gaseous NC4H8, name: the neutral radical of the pyrrolidino ligand / G0W0@ωB97X-D3(BJ)//ωB97X-D3(BJ) (remark: not checked against measurements) / binding energy of occupied level 7, counted from the highest, with levels of like energy grouped: 13.6 eV / binding energy of occupied level 8, counted from the highest, with levels of like energy grouped: 13.9 eV / binding energy of occupied level 9, counted from the highest, with levels of like energy grouped: 14.5 eV / binding energy of occupied level 10, counted from the highest, with levels of like energy grouped: 14.8 eV / binding energy of occupied level 11, counted from the highest, with levels of like energy grouped: 16.2 eV / binding energy of occupied level 12, counted from the highest, with levels of like energy grouped: 16.8 eV
gaseous HSCH2CH2SH, name: 1,2-ethanedithiol / G0W0@ωB97X-D3(BJ)//ωB97X-D3(BJ) / binding energy of occupied level 7, counted from the highest, with levels of like energy grouped: 15.6 eV / binding energy of occupied level 8, counted from the highest, with levels of like energy grouped: 16.7 eV / binding energy of occupied level 9, counted from the highest, with levels of like energy grouped: 19.8 eV
gaseous RhHCl, name: chlorohydridorhodium / G0W0@ωB97X-D3(BJ)//ωB97X-D3(BJ) (remark: not checked against measurements) / binding energy of occupied level 7, counted from the highest, with levels of like energy grouped: 11.6 eV / binding energy of occupied level 8, counted from the highest, with levels of like energy grouped: 11.8 eV / binding energy of occupied level 9, counted from the highest, with levels of like energy grouped: 11.9 eV / binding energy of occupied level 10, counted from the highest, with levels of like energy grouped: 12.3 eV / binding energy of occupied level 11, counted from the highest, with levels of like energy grouped: 12.7 eV / binding energy of occupied level 12, counted from the highest, with levels of like energy grouped: 13.0 eV
gaseous SiF3(OSiH3), name: trifluoro(siloxy)silane / G0W0@ωB97X-D3(BJ)//ωB97X-D3(BJ) / binding energy of occupied level 7, counted from the highest, with levels of like energy grouped: 17.6 eV / binding energy of occupied level 8, counted from the highest, with levels of like energy grouped: 18.6 eV / binding energy of occupied level 9, counted from the highest, with levels of like energy grouped: 19.6 eV
gaseous SnMe2(NMe2), name: (dimethylamido)dimethyltin / G0W0@ωB97X-D3(BJ)//ωB97X-D3(BJ) (remark: not checked against measurements) / binding energy of occupied level 7, counted from the highest, with levels of like energy grouped: 10.9 eV / binding energy of occupied level 8, counted from the highest, with levels of like energy grouped: 12.9 eV / binding energy of occupied level 9, counted from the highest, with levels of like energy grouped: 13.6 eV / binding energy of occupied level 10, counted from the highest, with levels of like energy grouped: 13.8 eV / binding energy of occupied level 11, counted from the highest, with levels of like energy grouped: 14.0 eV / binding energy of occupied level 12, counted from the highest, with levels of like energy grouped: 14.2 eV
gaseous SiMe3(NCO), name: (isocyanato)trimethylsilane / G0W0@ωB97X-D3(BJ)//ωB97X-D3(BJ) / binding energy of occupied level 7, counted from the highest, with levels of like energy grouped: 15.2 eV / binding energy of occupied level 8, counted from the highest, with levels of like energy grouped: 15.7 eV / binding energy of occupied level 9, counted from the highest, with levels of like energy grouped: 17.0 eV / binding energy of occupied level 10, counted from the highest, with levels of like energy grouped: 19.3 eV
gaseous ZrCl3(Me-amd), name: trichloro(N,N'-dimethylacetamidinato)zirconium / G0W0@ωB97X-D3(BJ)//ωB97X-D3(BJ) (remark: not checked against measurements) / binding energy of occupied level 7, counted from the highest, with levels of like energy grouped: 12.3 eV / binding energy of occupied level 8, counted from the highest, with levels of like energy grouped: 12.7 eV / binding energy of occupied level 9, counted from the highest, with levels of like energy grouped: 12.7 eV / binding energy of occupied level 10, counted from the highest, with levels of like energy grouped: 12.9 eV / binding energy of occupied level 11, counted from the highest, with levels of like energy grouped: 14.4 eV / binding energy of occupied level 12, counted from the highest, with levels of like energy grouped: 14.8 eV
gaseous RhF6, name: rhodium hexafluoride / G0W0@ωB97X-D3(BJ)//ωB97X-D3(BJ) (remark: not checked against measurements) / binding energy of occupied level 7, counted from the highest, with levels of like energy grouped: 18.1 eV / binding energy of occupied level 8, counted from the highest, with levels of like energy grouped: 18.7 eV / binding energy of occupied level 9, counted from the highest, with levels of like energy grouped: 20.0 eV / binding energy of occupied level 10, counted from the highest, with levels of like energy grouped: 20.6 eV / binding energy of occupied level 11, counted from the highest, with levels of like energy grouped: 20.6 eV / binding energy of occupied level 12, counted from the highest, with levels of like energy grouped: 37.0 eV
gaseous Hf(OMe)4(PH3), name: tetramethoxo(phosphine)hafnium / G0W0@ωB97X-D3(BJ)//ωB97X-D3(BJ) (remark: not checked against measurements) / binding energy of occupied level 7, counted from the highest, with levels of like energy grouped: 14.2 eV / binding energy of occupied level 8, counted from the highest, with levels of like energy grouped: 14.7 eV / binding energy of occupied level 9, counted from the highest, with levels of like energy grouped: 14.8 eV / binding energy of occupied level 10, counted from the highest, with levels of like energy grouped: 14.9 eV / binding energy of occupied level 11, counted from the highest, with levels of like energy grouped: 15.1 eV / binding energy of occupied level 12, counted from the highest, with levels of like energy grouped: 15.1 eV
gaseous HfF(NH2), name: amidofluorohafnium / G0W0@ωB97X-D3(BJ)//ωB97X-D3(BJ) (remark: not checked against measurements; the spin-orbit correction may lower a closed shell slightly too much) / binding energy of occupied level 7, counted from the highest, with levels of like energy grouped: 26.4 eV / binding energy of occupied level 8, counted from the highest, with levels of like energy grouped: 35.0 eV
gaseous GeMe3(NEtMe), name: (ethylmethylamino)trimethylgermane / G0W0@ωB97X-D3(BJ)//ωB97X-D3(BJ) / binding energy of occupied level 7, counted from the highest, with levels of like energy grouped: 14.0 eV / binding energy of occupied level 8, counted from the highest, with levels of like energy grouped: 14.3 eV / binding energy of occupied level 9, counted from the highest, with levels of like energy grouped: 14.7 eV / binding energy of occupied level 10, counted from the highest, with levels of like energy grouped: 15.3 eV / binding energy of occupied level 11, counted from the highest, with levels of like energy grouped: 15.5 eV / binding energy of occupied level 12, counted from the highest, with levels of like energy grouped: 16.7 eV
gaseous CClI3, name: chlorotriiodomethane / G0W0@ωB97X-D3(BJ)//ωB97X-D3(BJ) / binding energy of occupied level 7, counted from the highest, with levels of like energy grouped: 15.0 eV / binding energy of occupied level 8, counted from the highest, with levels of like energy grouped: 18.7 eV
gaseous SiMe2I, name: iododimethylsilicon / G0W0@ωB97X-D3(BJ)//ωB97X-D3(BJ) (remark: not checked against measurements) / binding energy of occupied level 7, counted from the highest, with levels of like energy grouped: 11.8 eV / binding energy of occupied level 8, counted from the highest, with levels of like energy grouped: 14.4 eV / binding energy of occupied level 9, counted from the highest, with levels of like energy grouped: 14.9 eV / binding energy of occupied level 10, counted from the highest, with levels of like energy grouped: 15.4 eV / binding energy of occupied level 11, counted from the highest, with levels of like energy grouped: 16.0 eV / binding energy of occupied level 12, counted from the highest, with levels of like energy grouped: 21.0 eV
gaseous NbCl4(NCO), name: tetrachloro(isocyanato)niobium / G0W0@ωB97X-D3(BJ)//ωB97X-D3(BJ) (remark: not checked against measurements) / binding energy of occupied level 7, counted from the highest, with levels of like energy grouped: 13.8 eV / binding energy of occupied level 8, counted from the highest, with levels of like energy grouped: 14.2 eV / binding energy of occupied level 9, counted from the highest, with levels of like energy grouped: 16.3 eV / binding energy of occupied level 10, counted from the highest, with levels of like energy grouped: 17.2 eV / binding energy of occupied level 11, counted from the highest, with levels of like energy grouped: 18.2 eV / binding energy of occupied level 12, counted from the highest, with levels of like energy grouped: 25.0 eV
gaseous Zr(NEtMe), name: (ethylmethylamido)zirconium / G0W0@ωB97X-D3(BJ)//ωB97X-D3(BJ) (remark: not checked against measurements; a ground state's spin is unsure) / binding energy of occupied level 7, counted from the highest, with levels of like energy grouped: 13.3 eV / binding energy of occupied level 8, counted from the highest, with levels of like energy grouped: 14.1 eV / binding energy of occupied level 9, counted from the highest, with levels of like energy grouped: 14.3 eV / binding energy of occupied level 10, counted from the highest, with levels of like energy grouped: 15.1 eV / binding energy of occupied level 11, counted from the highest, with levels of like energy grouped: 15.9 eV / binding energy of occupied level 12, counted from the highest, with levels of like energy grouped: 16.3 eV
gaseous MoCp(OMe)2, name: (cyclopentadienyl)dimethoxomolybdenum / G0W0@ωB97X-D3(BJ)//ωB97X-D3(BJ) (remark: not checked against measurements) / binding energy of occupied level 7, counted from the highest, with levels of like energy grouped: 10.4 eV / binding energy of occupied level 8, counted from the highest, with levels of like energy grouped: 10.6 eV / binding energy of occupied level 9, counted from the highest, with levels of like energy grouped: 11.0 eV / binding energy of occupied level 10, counted from the highest, with levels of like energy grouped: 11.2 eV / binding energy of occupied level 11, counted from the highest, with levels of like energy grouped: 13.3 eV / binding energy of occupied level 12, counted from the highest, with levels of like energy grouped: 13.4 eV
gaseous ReF5, name: rhenium pentafluoride / G0W0@ωB97X-D3(BJ)//ωB97X-D3(BJ) (remark: not checked against measurements) / binding energy of occupied level 7, counted from the highest, with levels of like energy grouped: 17.8 eV / binding energy of occupied level 8, counted from the highest, with levels of like energy grouped: 18.7 eV / binding energy of occupied level 9, counted from the highest, with levels of like energy grouped: 19.0 eV / binding energy of occupied level 10, counted from the highest, with levels of like energy grouped: 36.1 eV / binding energy of occupied level 11, counted from the highest, with levels of like energy grouped: 36.8 eV / binding energy of occupied level 12, counted from the highest, with levels of like energy grouped: 38.3 eV
gaseous InBrI, name: bromoiodoindium / G0W0@ωB97X-D3(BJ)//ωB97X-D3(BJ) (remark: not checked against measurements) / binding energy of occupied level 7, counted from the highest, with levels of like energy grouped: 14.0 eV / binding energy of occupied level 8, counted from the highest, with levels of like energy grouped: 20.9 eV / binding energy of occupied level 9, counted from the highest, with levels of like energy grouped: 23.5 eV / binding energy of occupied level 10, counted from the highest, with levels of like energy grouped: 25.5 eV / binding energy of occupied level 11, counted from the highest, with levels of like energy grouped: 25.6 eV
gaseous GeOCl2, name: dichlorooxogermanium / G0W0@ωB97X-D3(BJ)//ωB97X-D3(BJ) / binding energy of occupied level 7, counted from the highest, with levels of like energy grouped: 14.1 eV / binding energy of occupied level 8, counted from the highest, with levels of like energy grouped: 15.1 eV / binding energy of occupied level 9, counted from the highest, with levels of like energy grouped: 18.1 eV
gaseous PO(OH), name: hydroxooxophosphorus / G0W0@ωB97X-D3(BJ)//ωB97X-D3(BJ) (remark: not checked against measurements) / binding energy of occupied level 7, counted from the highest, with levels of like energy grouped: 20.9 eV / binding energy of occupied level 8, counted from the highest, with levels of like energy grouped: 30.9 eV / binding energy of occupied level 9, counted from the highest, with levels of like energy grouped: 33.5 eV